Simulation summary

wurtzite FLi(10-10) surface (P63mc) by r2SCAN => IP 8.21 eV; vs expt.: FLi (Fm-3m): ionisation energy = 12 eV (photoemission threshold, Eg + Ea)